Relaxed structures from a DFT study of SiH2Cl2 adsorbed on Si(100)-(2×1), with one Br on each dimer atom

They can include metastable forms and reference structures, such as a clean host or a free molecule. Learned potentials proposed many of the starting structures, and made any amorphous part.

A slab (Br8Cl2H18Si57), relaxed in r2SCAN+rVV10 with the first 32 atoms held:
85
Lattice="10.8715 0 0 0 10.8715 0 0 0 32" pbc="T T F"
H 0.806 0.806 5.004
H 6.24 0.804 5
H 1.912 1.912 5.004
H 7.349 1.914 5
H 3.524 3.524 5.004
H 8.958 3.522 5
H 4.63 4.63 5.004
H 10.067 4.632 5
H 0.804 6.24 5
H 6.242 6.242 5.004
H 1.914 7.349 5
H 7.348 7.348 5.004
H 3.522 8.958 5
H 8.959 8.959 5.004
H 4.632 10.067 5
H 10.066 10.066 5.004
Si 0 0 5.927
Si 5.436 0 5.927
Si 2.718 2.718 5.927
Si 8.154 2.718 5.927
Si 0 5.436 5.927
Si 5.436 5.436 5.927
Si 2.718 8.154 5.927
Si 8.154 8.154 5.927
Si 4.077 1.359 7.286
Si 9.513 1.359 7.286
Si 1.359 4.077 7.286
Si 6.795 4.077 7.286
Si 4.077 6.795 7.286
Si 9.513 6.795 7.286
Si 1.359 9.513 7.286
Si 6.795 9.513 7.286
Si 8.132 0.022 8.643
Si 5.458 2.696 8.642
Si 10.85 2.74 8.643
Si 8.176 5.414 8.643
Si 2.696 5.458 8.643
Si 0.022 8.132 8.642
Si 5.414 8.176 8.643
Si 2.74 10.85 8.643
Si 1.36 1.36 9.923
Si 4.077 4.075 9.921
Si 6.795 6.794 9.921
Si 9.514 9.513 9.921
Si 6.794 1.361 10.077
Si 9.513 4.077 10.078
Si 1.358 6.795 10.078
Si 4.077 9.513 10.077
Si 0.001 0 11.244
Si 2.719 2.718 11.246
Si 5.436 5.433 11.242
Si 8.156 8.153 11.241
Si 5.435 0.003 11.474
Si 8.153 2.719 11.475
Si 0 5.436 11.476
Si 2.716 8.155 11.474
Si 9.579 1.294 12.723
Si 4.011 1.425 12.729
Si 1.426 4.013 12.726
Si 6.729 4.143 12.727
Si 4.14 6.727 12.718
Si 9.447 6.86 12.726
Si 6.862 9.449 12.717
Si 1.295 9.581 12.727
Si 2.212 0.508 13.94
Si 0.502 2.216 13.933
Si 4.933 3.222 13.938
Si 3.225 4.931 13.937
Si 7.644 5.946 13.935
Si 5.936 7.654 13.92
Si 10.366 8.66 13.932
Si 8.658 10.368 13.931
Br 2.721 0.003 16.042
Br 8.128 0.006 16.027
Br 5.451 2.704 16.035
Br 10.843 2.74 16.026
Br 2.717 5.447 16.037
Br 8.135 5.444 16.043
Br 0.016 8.141 16.03
Br 5.39 8.19 16.004
H 8.203 8.2 17.986
Si 7.419 8.268 19.23
Cl 6.232 9.935 19.167
Cl 6.259 6.594 19.377
H 8.259 8.356 20.436

A slab (Br8Cl2H18Si57), relaxed in r2SCAN+rVV10 with the first 32 atoms held:
85
Lattice="10.8715 0 0 0 10.8715 0 0 0 32" pbc="T T F"
H 0.806 0.806 5.004
H 6.24 0.804 5
H 1.912 1.912 5.004
H 7.349 1.914 5
H 3.524 3.524 5.004
H 8.958 3.522 5
H 4.63 4.63 5.004
H 10.067 4.632 5
H 0.804 6.24 5
H 6.242 6.242 5.004
H 1.914 7.349 5
H 7.348 7.348 5.004
H 3.522 8.958 5
H 8.959 8.959 5.004
H 4.632 10.067 5
H 10.066 10.066 5.004
Si 0 0 5.927
Si 5.436 0 5.927
Si 2.718 2.718 5.927
Si 8.154 2.718 5.927
Si 0 5.436 5.927
Si 5.436 5.436 5.927
Si 2.718 8.154 5.927
Si 8.154 8.154 5.927
Si 4.077 1.359 7.286
Si 9.513 1.359 7.286
Si 1.359 4.077 7.286
Si 6.795 4.077 7.286
Si 4.077 6.795 7.286
Si 9.513 6.795 7.286
Si 1.359 9.513 7.286
Si 6.795 9.513 7.286
Si 8.132 0.022 8.643
Si 5.458 2.696 8.643
Si 10.85 2.74 8.642
Si 8.176 5.414 8.643
Si 2.696 5.458 8.643
Si 0.022 8.132 8.643
Si 5.414 8.175 8.643
Si 2.74 10.85 8.643
Si 1.358 1.359 9.921
Si 4.077 4.077 9.922
Si 6.795 6.795 9.922
Si 9.513 9.512 9.922
Si 6.795 1.359 10.077
Si 9.513 4.077 10.077
Si 1.359 6.795 10.078
Si 4.077 9.513 10.077
Si 0 -0.001 11.244
Si 2.717 2.718 11.242
Si 5.436 5.436 11.244
Si 8.153 8.153 11.244
Si 5.437 0 11.474
Si 8.155 2.718 11.474
Si 0 5.436 11.475
Si 2.719 8.154 11.475
Si 9.579 1.294 12.724
Si 4.011 1.425 12.721
Si 1.426 4.013 12.724
Si 6.731 4.144 12.723
Si 4.144 6.731 12.726
Si 9.448 6.861 12.726
Si 6.861 9.447 12.724
Si 1.295 9.579 12.725
Si 2.216 0.504 13.935
Si 0.508 2.212 13.93
Si 4.931 3.223 13.928
Si 3.225 4.932 13.934
Si 7.649 5.941 13.934
Si 5.941 7.651 13.936
Si 10.368 8.659 13.934
Si 8.66 10.367 13.933
Br 8.127 0.006 16.028
Br 5.426 2.687 16.026
Br 10.862 2.731 16.029
Br 2.716 5.442 16.035
Br 8.145 5.42 16.035
Br 0.007 8.138 16.032
Br 5.428 8.165 16.035
Br 2.729 10.858 16.033
H 8.374 2.712 17.939
Cl 6.397 1.016 19.148
Si 7.62 2.654 19.204
Cl 6.505 4.353 19.376
H 8.49 2.54 20.386

A slab (Br8Cl2H18Si57), relaxed in r2SCAN+rVV10 with the first 32 atoms held:
85
Lattice="10.8715 0 0 0 10.8715 0 0 0 32" pbc="T T F"
H 0.806 0.806 5.004
H 6.24 0.804 5
H 1.912 1.912 5.004
H 7.349 1.914 5
H 3.524 3.524 5.004
H 8.958 3.522 5
H 4.63 4.63 5.004
H 10.067 4.632 5
H 0.804 6.24 5
H 6.242 6.242 5.004
H 1.914 7.349 5
H 7.348 7.348 5.004
H 3.522 8.958 5
H 8.959 8.959 5.004
H 4.632 10.067 5
H 10.066 10.066 5.004
Si 0 0 5.927
Si 5.436 0 5.927
Si 2.718 2.718 5.927
Si 8.154 2.718 5.927
Si 0 5.436 5.927
Si 5.436 5.436 5.927
Si 2.718 8.154 5.927
Si 8.154 8.154 5.927
Si 4.077 1.359 7.286
Si 9.513 1.359 7.286
Si 1.359 4.077 7.286
Si 6.795 4.077 7.286
Si 4.077 6.795 7.286
Si 9.513 6.795 7.286
Si 1.359 9.513 7.286
Si 6.795 9.513 7.286
Si 8.132 0.022 8.643
Si 5.458 2.696 8.642
Si 10.85 2.74 8.643
Si 8.176 5.414 8.642
Si 2.696 5.458 8.643
Si 0.022 8.132 8.643
Si 5.414 8.176 8.643
Si 2.74 10.85 8.642
Si 1.359 1.357 9.921
Si 4.077 4.076 9.921
Si 6.796 6.795 9.921
Si 9.513 9.513 9.922
Si 6.795 1.36 10.078
Si 9.512 4.077 10.078
Si 1.359 6.795 10.077
Si 4.077 9.514 10.078
Si 0 0 11.245
Si 2.718 2.716 11.242
Si 5.437 5.435 11.242
Si 8.155 8.154 11.243
Si 5.436 0.001 11.475
Si 8.154 2.718 11.476
Si 10.87 5.437 11.474
Si 2.717 8.155 11.474
Si 9.579 1.294 12.726
Si 4.01 1.424 12.726
Si 1.422 4.009 12.719
Si 6.729 4.143 12.727
Si 4.145 6.731 12.719
Si 9.448 6.862 12.726
Si 6.861 9.448 12.722
Si 1.293 9.578 12.727
Si 2.213 0.504 13.938
Si 0.505 2.213 13.936
Si 4.927 3.226 13.933
Si 3.219 4.933 13.921
Si 7.649 5.943 13.934
Si 5.94 7.651 13.932
Si 10.366 8.661 13.94
Si 8.656 10.369 13.934
Br 8.131 0.017 16.028
Br 5.431 2.711 16.038
Br 10.864 2.728 16.034
Br 8.173 5.425 16.03
Br 2.671 5.474 16.007
Br 0.004 8.155 16.04
Br 5.41 8.169 16.025
Br 2.729 10.856 16.034
H 5.58 5.529 17.86
H 3.794 4.251 18.97
Si 4.712 5.401 19.039
Cl 3.593 7.108 19.213
Cl 5.895 5.183 20.69

A slab (Br8Cl2H18Si57), relaxed in r2SCAN+rVV10 with the first 32 atoms held:
85
Lattice="10.8715 0 0 0 10.8715 0 0 0 32" pbc="T T F"
H 0.806 0.806 5.004
H 6.24 0.804 5
H 1.912 1.912 5.004
H 7.349 1.914 5
H 3.524 3.524 5.004
H 8.958 3.522 5
H 4.63 4.63 5.004
H 10.067 4.632 5
H 0.804 6.24 5
H 6.242 6.242 5.004
H 1.914 7.349 5
H 7.348 7.348 5.004
H 3.522 8.958 5
H 8.959 8.959 5.004
H 4.632 10.067 5
H 10.066 10.066 5.004
Si 0 0 5.927
Si 5.436 0 5.927
Si 2.718 2.718 5.927
Si 8.154 2.718 5.927
Si 0 5.436 5.927
Si 5.436 5.436 5.927
Si 2.718 8.154 5.927
Si 8.154 8.154 5.927
Si 4.077 1.359 7.286
Si 9.513 1.359 7.286
Si 1.359 4.077 7.286
Si 6.795 4.077 7.286
Si 4.077 6.795 7.286
Si 9.513 6.795 7.286
Si 1.359 9.513 7.286
Si 6.795 9.513 7.286
Si 8.133 0.022 8.643
Si 5.458 2.696 8.642
Si 10.85 2.74 8.643
Si 8.176 5.414 8.642
Si 2.696 5.458 8.642
Si 0.022 8.132 8.643
Si 5.414 8.176 8.643
Si 2.74 10.85 8.642
Si 1.36 1.359 9.921
Si 4.079 4.078 9.92
Si 6.795 6.794 9.921
Si 9.514 9.512 9.922
Si 6.795 1.36 10.077
Si 9.513 4.077 10.077
Si 1.36 6.796 10.078
Si 4.076 9.513 10.077
Si 0.001 0 11.244
Si 2.72 2.72 11.24
Si 5.437 5.437 11.243
Si 8.155 8.152 11.242
Si 5.436 0 11.473
Si 8.154 2.719 11.475
Si -0.001 5.438 11.474
Si 2.718 8.154 11.476
Si 9.579 1.294 12.723
Si 4.013 1.429 12.722
Si 1.427 4.014 12.719
Si 6.729 4.144 12.725
Si 4.144 6.73 12.725
Si 9.447 6.861 12.725
Si 6.859 9.445 12.72
Si 1.293 9.578 12.727
Si 2.215 0.509 13.928
Si 0.505 2.219 13.929
Si 4.931 3.225 13.936
Si 3.222 4.933 13.933
Si 7.65 5.941 13.936
Si 5.942 7.649 13.934
Si 10.365 8.659 13.936
Si 8.655 10.367 13.929
Br 8.117 0.023 16.018
Br 5.448 2.717 16.035
Br 10.846 2.771 16.016
Br 8.16 5.428 16.035
Br 2.704 5.455 16.029
Br 10.868 8.14 16.037
Br 5.433 8.16 16.035
Br 2.767 10.857 16.018
H 0.025 0.04 17.551
Si 10.699 0.217 18.993
Cl 9.14 1.51 19.291
H 1.012 0.762 19.679
Cl 10.258 9.264 19.8
